Simulation summary

| crystal | method | remark | hopping barrier on the upper terrace [eV] | hopping barrier along the step's foot [eV] | barrier for descending the step by a hop, from its upper edge [eV] | Ehrlich-Schwoebel barrier by a hop (descent saddle less terrace saddle) [eV] | barrier for descending the step by exchange, from its upper edge [eV] | Ehrlich-Schwoebel barrier by exchange (descent saddle less terrace saddle) [eV] |
|---|---|---|---|---|---|---|---|---|
| lone Rh adatom at a step of Cu(100) whose edge runs along a close-packed row | r²SCAN+rVV10 | this method missed its lab check on barriers; the adatom is metastable, as it's lower once it enters or rearranges the surface | 0.917 | 0.491 | 1.475 | 0.553 | 0.512 | -0.409 |